Simulation summary

* AlPS2Se2 [P1, no. 1]: r2SCAN enthalpy of formation -0.59 eV per atom
* vacancy-ordered double perovskite Cs2HfBr6 [Fm-3m]: r2SCAN enthalpy of formation -2.06 eV per atom; vs measured: formation enthalpy -1793 kJ/mol (298 K)
* TiRh2In [Fm-3m, no. 225], keeping the MgRh2In lattice: HSE06 calculated band gap 0.00 eV
* NbGa [Cmcm, no. 63]: PBEsol (remark: without LO-TO splitting) top zone-centre optical mode 304 cm-1